Calculated properties

With PBEsol ΔSCF on r2SCAN+rVV10 geometries, we obtain for a surface Hf atom (bonded to 6 O, and to F of the adsorbate; 1.3 Å below the adsorbate-free surface's top heavy atom) beside reacted SiMe3F (split into C3H9Si (on O) and F (on Hf)) on bare monoclinic HfO2(-111) (coverage 0.76 per nm²) (remark: its lab check passed, but had no case like this; other products may be lower; less sure for a transition metal in a compound) a ΔEB(Hf 4f7/2) relative to the substrate line of 0.08 eV.